Computed values

compound; theory; adatom–W bond length (shortest) at the most stable site [angstrom]; adsorption height at the most stable site, measured from the clean surface's topmost atom [angstrom]; Bader partial charge at the energetically preferred site [e]; absolute value of the Hirshfeld-projected spin moment on the adatom, most stable site [μB]
ruthenium adatom on tungsten (211); PBEsol; 2.40; 1.09; -0.61; 0.00